Simulation summary

Ca₂AlIn₃O₈ [Pm] by HSE06 (remark: doubtful: the cell and its end members may not have kept one structure) -> energy of mixing from CaAl2O4 and CaIn2O4 in the P21/m structure 37.21 meV/atom